Relaxed structures from a DFT study of S on Te's site at the Zn core of the 30° Shockley partial in ZnTe (F-43m)

They can include metastable forms and reference structures, such as a clean host or a free molecule. Learned potentials proposed many of the starting structures, and made any amorphous part.

The defect in the perfect supercell (STe287Zn288, charge +2), relaxed in r2SCAN:
576
Lattice="22.469 -21.184 0 22.469 21.184 0 0 0 17.2967" pbc="T T T"
Te 22.464 -18.54 -0.001
Zn 24.961 -17.656 -0.001
Te 17.477 -15.011 0
Te 24.966 -15.006 -0.001
Zn 19.972 -14.127 0
Zn 27.463 -14.122 -0.001
Te 12.485 -11.477 0.001
Te 19.975 -11.476 0
Te 27.468 -11.472 -0.001
Zn 14.981 -10.594 0.001
Zn 22.471 -10.593 0.001
Zn 29.965 -10.589 -0.001
Te 14.982 -7.944 0.001
Te 22.473 -7.943 0
Te 29.968 -7.94 -0.002
Zn 9.986 -7.063 0.001
Zn 17.478 -7.062 0.001
Zn 24.97 -7.062 0.001
Te 9.985 -4.413 0
Te 17.479 -4.412 0.001
Te 24.976 -4.412 0.001
Zn 4.986 -3.533 0.001
Zn 12.482 -3.531 0.001
Zn 19.976 -3.53 0.001
Zn 27.474 -3.533 0.002
Te 4.99 -0.883 0
Te 12.482 -0.881 0
Te 19.974 -0.88 0.001
Te 27.467 -0.883 0.001
Te 42.429 -0.888 -0.001
Zn 7.487 0 0
Zn 14.979 0.002 0.001
Zn 22.471 -0.001 0.002
Zn 44.927 -0.006 -0.001
Te 22.47 2.649 0.001
Te 29.963 2.645 0.001
Te 37.449 2.64 -0.001
Te 7.489 2.651 -0.001
Te 14.979 2.653 0
Zn 9.985 3.536 -0.001
Zn 17.474 3.537 0.001
Zn 24.967 3.529 0.002
Zn 32.461 3.52 0.002
Zn 39.944 3.523 -0.001
Te 9.988 6.186 -0.001
Te 17.473 6.188 -0.001
Te 24.967 6.179 0.002
Te 32.459 6.171 0.002
Zn 12.483 7.073 -0.002
Zn 19.971 7.063 0.001
Zn 27.464 7.058 0.002
Zn 34.954 7.057 0.002
Te 12.483 9.725 -0.001
Te 19.971 9.713 0
Te 27.463 9.708 0.001
Zn 22.468 10.591 0.002
Zn 29.961 10.587 0.002
Te 22.466 13.241 0
Te 29.959 13.238 0.001
Zn 17.465 14.129 0.003
Zn 24.962 14.12 0.001
Te 24.956 16.77 -0.001
Te 36.197 -4.41 2.102
Zn 31.256 -3.536 2.138
Zn 33.724 -0.043 2.139
Te 16.215 9.737 2.146
Te 21.191 16.773 2.146
Zn 21.219 -17.655 2.163
Te 21.223 -15.005 2.162
Te 28.71 -15.005 2.161
Zn 16.228 -14.128 2.162
Zn 23.718 -14.123 2.162
Te 16.23 -11.477 2.162
Te 23.722 -11.473 2.162
Te 31.208 -11.473 2.162
Zn 11.236 -10.595 2.164
Zn 18.726 -10.594 2.163
Zn 26.219 -10.591 2.161
Zn 33.703 -10.586 2.164
Te 11.236 -7.945 2.163
Te 18.728 -7.944 2.162
Te 26.222 -7.941 2.161
Te 33.707 -7.939 2.159
Zn 13.732 -7.062 2.163
Zn 21.224 -7.061 2.163
Zn 28.719 -7.06 2.161
Zn 36.205 -7.054 2.159
Te 6.237 -4.415 2.162
Te 13.732 -4.412 2.163
Te 21.227 -4.411 2.163
Te 28.746 -4.411 2.151
Zn 8.734 -3.532 2.163
Zn 16.229 -3.53 2.164
Zn 23.725 -3.532 2.164
Zn 38.691 -3.54 2.159
Te 1.24 -0.885 2.16
Te 8.736 -0.882 2.161
Te 16.228 -0.88 2.163
Te 23.722 -0.882 2.163
Te 31.219 -0.889 2.155
Te 38.694 -0.887 2.159
Zn 3.738 -0.004 2.161
Zn 11.232 0.002 2.162
Zn 18.725 0.003 2.164
Zn 26.219 -0.002 2.164
Zn 41.186 -0.003 2.165
Te 3.742 2.647 2.161
Te 26.217 2.647 2.164
Te 33.715 2.617 2.152
Te 41.193 2.647 2.163
Te 11.234 2.652 2.161
Te 18.723 2.653 2.163
Zn 6.238 3.529 2.162
Zn 13.73 3.537 2.162
Zn 21.221 3.531 2.164
Zn 28.714 3.526 2.164
Zn 36.202 3.522 2.161
Te 13.729 6.188 2.16
Te 21.22 6.181 2.163
Te 28.713 6.176 2.164
Te 36.202 6.172 2.162
Zn 8.737 7.062 2.162
Zn 16.221 7.083 2.156
Zn 23.717 7.06 2.164
Zn 31.211 7.054 2.165
Te 23.716 9.71 2.164
Te 31.209 9.705 2.164
Zn 18.718 10.597 2.16
Zn 26.214 10.589 2.164
Te 18.717 13.245 2.159
Te 26.212 13.24 2.163
Zn 21.213 14.124 2.16
Zn 28.709 14.119 2.164
Zn 23.693 17.649 2.156
Te 22.468 -18.536 4.324
Zn 24.964 -17.655 4.324
Te 17.478 -15.005 4.325
Te 24.966 -15.005 4.324
Zn 19.974 -14.123 4.325
Zn 27.462 -14.124 4.324
Te 12.485 -11.478 4.325
Te 19.976 -11.473 4.324
Te 27.464 -11.474 4.324
Zn 14.981 -10.595 4.325
Zn 22.473 -10.592 4.324
Zn 29.96 -10.593 4.325
Te 14.982 -7.944 4.325
Te 22.475 -7.941 4.324
Te 29.963 -7.944 4.324
Zn 9.986 -7.064 4.326
Zn 17.479 -7.061 4.325
Zn 24.972 -7.061 4.324
Zn 32.46 -7.066 4.322
Te 9.983 -4.413 4.325
Te 17.48 -4.411 4.325
Te 24.984 -4.411 4.321
Te 32.467 -4.417 4.32
Te 39.937 -4.412 4.323
Zn 4.982 -3.534 4.322
Zn 12.481 -3.531 4.325
Zn 19.978 -3.529 4.327
Zn 27.487 -3.535 4.316
Zn 34.961 -3.537 4.295
Te 4.988 -0.884 4.323
Te 12.481 -0.881 4.324
Te 19.975 -0.879 4.326
Te 27.473 -0.885 4.323
Te 34.961 -0.89 4.32
Te 42.439 -0.883 4.324
Zn 7.485 -0.002 4.324
Zn 14.978 0.002 4.325
Zn 22.473 -0.001 4.327
Zn 29.971 -0.008 4.322
Zn 37.454 -0.003 4.323
Te 7.487 2.648 4.323
Te 22.471 2.65 4.326
Te 29.966 2.641 4.323
Te 37.452 2.646 4.324
Te 14.977 2.653 4.323
Zn 9.984 3.53 4.324
Zn 17.473 3.54 4.323
Zn 24.968 3.528 4.327
Zn 32.468 3.51 4.317
Zn 39.946 3.529 4.325
Te 9.985 6.18 4.324
Te 17.469 6.192 4.319
Te 24.966 6.178 4.326
Te 32.462 6.164 4.322
Zn 12.481 7.063 4.324
Zn 19.969 7.064 4.325
Zn 27.464 7.057 4.327
Zn 34.955 7.055 4.325
Te 12.482 9.713 4.324
Te 19.967 9.714 4.322
Te 27.463 9.708 4.326
Zn 14.976 10.598 4.323
Zn 22.464 10.593 4.324
Zn 29.961 10.586 4.327
Te 14.975 13.247 4.323
Te 22.463 13.243 4.322
Te 29.958 13.237 4.326
Zn 17.472 14.124 4.325
Zn 24.96 14.122 4.324
Te 24.951 16.772 4.319
Zn 19.964 17.652 4.323
Zn 22.465 21.182 4.325
Zn 21.221 -17.654 6.487
Te 21.222 -15.005 6.487
Te 28.71 -15.005 6.486
Zn 16.23 -14.124 6.488
Zn 23.718 -14.123 6.487
Te 16.231 -11.475 6.487
Te 23.72 -11.473 6.487
Te 31.207 -11.474 6.486
Zn 11.236 -10.597 6.488
Zn 18.727 -10.592 6.487
Zn 26.216 -10.592 6.487
Te 11.235 -7.946 6.487
Te 18.729 -7.942 6.487
Te 26.219 -7.943 6.487
Te 33.705 -7.944 6.487
Zn 13.732 -7.063 6.487
Zn 21.226 -7.06 6.487
Zn 28.716 -7.064 6.487
Zn 36.198 -7.057 6.487
Te 6.232 -4.414 6.486
Te 13.732 -4.412 6.486
Te 21.233 -4.41 6.487
Te 28.724 -4.414 6.487
Te 36.195 -4.409 6.487
Zn 8.73 -3.533 6.487
Zn 16.229 -3.53 6.487
Zn 23.735 -3.533 6.487
Zn 31.221 -3.535 6.487
Zn 38.691 -3.532 6.488
Te 1.245 -0.883 6.487
Te 8.734 -0.883 6.486
Te 16.228 -0.879 6.487
Te 23.725 -0.882 6.487
Te 31.216 -0.887 6.487
Te 38.698 -0.883 6.487
Zn 3.741 -0.002 6.487
Zn 11.231 -0.001 6.487
Zn 18.723 0.006 6.487
Zn 26.224 -0.006 6.488
Zn 33.713 -0.012 6.488
Zn 41.193 -0.001 6.487
Te 3.743 2.648 6.486
Te 11.232 2.649 6.486
Te 26.22 2.645 6.487
Te 33.711 2.638 6.488
Te 41.194 2.648 6.487
Te 18.721 2.657 6.487
Zn 6.24 3.529 6.487
Zn 13.728 3.533 6.487
Zn 21.219 3.533 6.488
Zn 28.719 3.523 6.488
Zn 36.205 3.526 6.488
Te 13.729 6.182 6.486
Te 21.218 6.183 6.487
Te 28.715 6.173 6.487
Te 36.203 6.176 6.487
Zn 31.215 7.046 6.488
Zn 8.737 7.061 6.487
Zn 16.224 7.067 6.487
Zn 23.715 7.062 6.488
Te 16.223 9.717 6.487
Te 23.713 9.712 6.487
Te 31.211 9.699 6.487
Zn 11.234 10.592 6.487
Zn 18.72 10.594 6.488
Zn 26.211 10.59 6.488
Te 18.72 13.243 6.487
Te 26.209 13.241 6.487
Zn 21.216 14.123 6.488
Zn 28.707 14.12 6.487
Te 21.212 16.772 6.487
Zn 23.709 17.651 6.487
Te 22.468 -18.536 8.649
Zn 24.964 -17.655 8.649
Te 17.478 -15.005 8.649
Te 24.966 -15.005 8.649
Zn 19.974 -14.123 8.65
Zn 27.462 -14.124 8.649
Te 12.485 -11.479 8.649
Te 19.976 -11.473 8.649
Te 27.464 -11.474 8.649
Zn 29.96 -10.593 8.649
Te 14.982 -7.944 8.649
Te 22.475 -7.941 8.649
Te 29.963 -7.944 8.649
Zn 9.985 -7.064 8.649
Zn 17.478 -7.062 8.649
Te 9.983 -4.414 8.648
Te 17.48 -4.411 8.648
Zn 12.481 -3.531 8.649
Zn 19.978 -3.529 8.648
Te 4.988 -0.884 8.649
Te 12.481 -0.881 8.649
Te 19.975 -0.879 8.648
Te 42.439 -0.883 8.65
Zn 7.485 -0.002 8.65
Zn 14.978 0.002 8.649
Zn 22.473 -0.001 8.649
Te 7.487 2.648 8.649
Te 22.47 2.65 8.648
Te 14.977 2.653 8.649
Zn 9.984 3.53 8.649
Zn 24.968 3.528 8.649
Zn 39.946 3.529 8.65
Te 9.985 6.18 8.649
Te 24.966 6.179 8.648
Zn 12.481 7.063 8.65
Zn 27.464 7.057 8.649
Te 12.482 9.713 8.649
Te 27.462 9.708 8.648
Zn 29.96 10.586 8.648
Te 29.958 13.237 8.648
Zn 22.465 21.182 8.65
Zn 14.981 -10.595 8.65
Zn 22.472 -10.592 8.65
Zn 24.972 -7.061 8.651
Zn 32.46 -7.066 8.652
Te 24.984 -4.411 8.652
Te 32.467 -4.417 8.654
Te 39.937 -4.412 8.652
Zn 4.982 -3.534 8.652
Zn 27.486 -3.535 8.659
Zn 34.961 -3.537 8.68
Te 27.473 -0.885 8.652
Te 34.961 -0.89 8.655
Zn 29.971 -0.008 8.654
Zn 37.454 -0.003 8.653
Te 29.966 2.641 8.652
Te 37.452 2.646 8.65
Zn 17.473 3.54 8.651
Zn 32.468 3.51 8.659
Te 17.47 6.191 8.654
Te 32.462 6.163 8.653
Zn 19.969 7.064 8.651
Zn 34.955 7.055 8.651
Te 19.967 9.714 8.651
Zn 14.976 10.598 8.652
Zn 22.464 10.593 8.651
Te 14.975 13.248 8.651
Te 22.463 13.243 8.651
Zn 17.472 14.124 8.651
Zn 24.96 14.121 8.65
Te 24.951 16.772 8.655
Zn 19.964 17.651 8.652
Zn 21.219 -17.656 10.812
Te 21.222 -15.006 10.811
Te 28.71 -15.005 10.811
Zn 16.229 -14.128 10.813
Zn 23.718 -14.123 10.812
Te 16.23 -11.477 10.812
Te 23.722 -11.473 10.812
Te 31.208 -11.473 10.811
Zn 11.236 -10.596 10.812
Zn 18.726 -10.594 10.812
Zn 26.218 -10.591 10.813
Zn 33.703 -10.586 10.81
Te 11.235 -7.945 10.81
Te 18.727 -7.944 10.811
Te 26.222 -7.941 10.812
Te 33.707 -7.939 10.815
Zn 13.732 -7.063 10.811
Zn 21.224 -7.061 10.812
Zn 28.719 -7.06 10.814
Zn 36.205 -7.055 10.817
Te 6.237 -4.415 10.811
Te 13.732 -4.412 10.81
Te 21.227 -4.411 10.81
Te 28.745 -4.411 10.823
Zn 8.734 -3.532 10.811
Zn 16.229 -3.53 10.811
Zn 23.725 -3.532 10.811
Zn 31.255 -3.536 10.837
Zn 38.691 -3.539 10.817
Te 1.24 -0.885 10.813
Te 8.736 -0.882 10.811
Te 16.228 -0.88 10.81
Te 23.722 -0.882 10.811
Te 31.218 -0.889 10.82
Te 38.694 -0.887 10.815
Zn 3.738 -0.004 10.812
Zn 11.232 0.001 10.812
Zn 18.724 0.003 10.811
Zn 26.219 -0.002 10.812
Zn 33.724 -0.043 10.837
Zn 41.187 -0.003 10.811
Te 3.742 2.646 10.812
Te 26.217 2.648 10.811
Te 33.715 2.616 10.823
Te 41.193 2.646 10.811
Te 11.234 2.652 10.811
Te 18.723 2.653 10.811
Zn 6.238 3.529 10.812
Zn 13.73 3.536 10.812
Zn 21.221 3.531 10.811
Zn 28.714 3.526 10.812
Zn 36.201 3.521 10.815
Te 13.729 6.187 10.813
Te 21.22 6.181 10.811
Te 28.713 6.176 10.811
Te 36.202 6.172 10.812
Zn 8.737 7.062 10.811
Zn 16.221 7.083 10.818
Zn 23.717 7.06 10.811
Zn 31.211 7.054 10.811
Te 16.215 9.737 10.827
Te 23.716 9.71 10.81
Te 31.209 9.704 10.81
Zn 18.718 10.596 10.815
Zn 26.213 10.589 10.811
Te 18.717 13.245 10.815
Te 26.212 13.24 10.811
Zn 21.213 14.124 10.815
Zn 28.709 14.119 10.811
Te 21.19 16.773 10.828
Zn 23.693 17.649 10.819
Te 36.196 -4.41 10.874
Te 22.464 -18.54 12.974
Zn 24.961 -17.656 12.974
Te 17.477 -15.011 12.975
Te 24.966 -15.006 12.973
Zn 19.972 -14.127 12.975
Zn 27.463 -14.122 12.974
Te 12.485 -11.477 12.973
Te 19.975 -11.477 12.973
Te 27.468 -11.472 12.974
Zn 14.981 -10.594 12.974
Zn 22.471 -10.594 12.974
Zn 29.964 -10.589 12.975
Te 14.982 -7.944 12.973
Te 22.473 -7.943 12.973
Te 29.967 -7.94 12.975
Zn 9.986 -7.064 12.973
Zn 17.478 -7.062 12.974
Zn 24.97 -7.062 12.974
Zn 32.46 -7.056 12.982
Te 9.985 -4.413 12.972
Te 17.479 -4.412 12.973
Te 24.975 -4.412 12.973
Te 32.522 -4.412 13.006
Te 39.881 -4.411 13.01
Zn 4.986 -3.533 12.973
Zn 12.482 -3.531 12.973
Zn 19.976 -3.53 12.973
Zn 27.474 -3.533 12.973
Te 4.99 -0.883 12.973
Te 12.482 -0.881 12.973
Te 19.974 -0.88 12.973
Te 27.467 -0.883 12.974
Te 34.974 -0.945 13.006
Te 42.428 -0.888 12.975
Zn 7.486 0 12.973
Zn 14.979 0.002 12.973
Zn 22.471 -0.001 12.973
Zn 29.965 -0.005 12.979
Zn 37.445 -0.008 12.982
Zn 44.927 -0.006 12.976
Te 22.47 2.649 12.973
Te 29.962 2.645 12.974
Te 37.449 2.639 12.976
Te 7.489 2.651 12.973
Te 14.979 2.652 12.973
Zn 9.985 3.535 12.974
Zn 17.474 3.537 12.973
Zn 24.967 3.529 12.974
Zn 32.461 3.52 12.974
Zn 39.943 3.522 12.976
Te 9.988 6.186 12.973
Te 17.473 6.188 12.974
Te 24.967 6.179 12.973
Te 32.459 6.171 12.973
Zn 12.483 7.072 12.975
Zn 19.971 7.063 12.974
Zn 27.464 7.058 12.974
Zn 34.954 7.057 12.974
Te 12.483 9.724 12.974
Te 19.971 9.713 12.973
Te 27.463 9.708 12.973
Zn 14.966 10.638 12.994
Zn 22.468 10.591 12.974
Zn 29.96 10.587 12.974
Te 22.466 13.241 12.973
Te 29.959 13.238 12.973
Te 14.956 13.299 13.009
Zn 17.465 14.129 12.972
Zn 24.962 14.12 12.974
Te 24.956 16.77 12.974
Zn 19.923 17.649 12.995
Zn 35.068 -3.613 13.167
Zn 21.205 -17.67 15.136
Te 21.216 -15.017 15.135
Te 28.719 -14.996 15.134
Zn 16.229 -14.126 15.136
Zn 23.713 -14.129 15.135
Te 16.23 -11.476 15.135
Te 23.718 -11.478 15.135
Te 31.229 -11.449 15.135
Zn 11.236 -10.595 15.136
Zn 18.726 -10.594 15.136
Zn 26.215 -10.594 15.135
Zn 33.729 -10.546 15.135
Te 11.236 -7.945 15.135
Te 18.727 -7.943 15.135
Te 26.218 -7.944 15.135
Te 33.748 -7.885 15.135
Zn 13.732 -7.062 15.136
Zn 21.224 -7.061 15.136
Zn 28.715 -7.062 15.136
Zn 36.201 -6.82 15.137
Te 6.237 -4.414 15.135
Te 13.732 -4.412 15.135
Te 21.227 -4.411 15.135
Te 28.722 -4.413 15.135
S 36.2 -4.413 15.136
Zn 38.469 -3.613 15.137
Zn 8.735 -3.532 15.135
Zn 16.229 -3.53 15.136
Zn 23.725 -3.532 15.136
Zn 31.219 -3.54 15.136
Te 1.243 -0.884 15.135
Te 8.736 -0.882 15.134
Te 16.228 -0.88 15.135
Te 23.72 -0.882 15.135
Te 31.216 -0.888 15.136
Te 38.657 -0.944 15.136
Zn 3.74 0 15.135
Zn 11.233 0.001 15.135
Zn 18.724 0.003 15.136
Zn 26.217 -0.002 15.136
Zn 33.716 -0.009 15.137
Zn 41.158 -0.041 15.136
Te 26.216 2.648 15.136
Te 33.709 2.638 15.136
Te 41.178 2.618 15.135
Te 3.745 2.65 15.135
Te 11.234 2.652 15.134
Te 18.723 2.653 15.135
Zn 6.242 3.537 15.135
Zn 13.73 3.536 15.135
Zn 21.221 3.531 15.136
Zn 28.713 3.527 15.136
Zn 36.202 3.525 15.136
Te 13.73 6.186 15.135
Te 21.221 6.181 15.135
Te 28.713 6.177 15.136
Te 36.202 6.175 15.136
Zn 8.746 7.081 15.135
Zn 16.224 7.074 15.136
Zn 23.718 7.06 15.136
Zn 31.211 7.054 15.136
Te 16.225 9.726 15.135
Te 23.717 9.71 15.135
Te 31.209 9.705 15.135
Zn 18.724 10.598 15.136
Zn 26.214 10.589 15.136
Te 18.717 13.245 15.135
Te 26.213 13.239 15.135
Zn 21.213 14.118 15.136
Zn 28.71 14.119 15.136
Te 21.205 16.768 15.135
Zn 23.704 17.651 15.136
Zn 35.068 -3.613 17.106
Zn 32.46 -7.056 17.29
Te 32.522 -4.412 17.264
Te 39.882 -4.411 17.261
Te 34.974 -0.944 17.266
Zn 29.965 -0.005 17.294
Zn 37.444 -0.007 17.29
Zn 14.966 10.639 17.276
Te 14.957 13.3 17.262
Zn 19.923 17.649 17.276
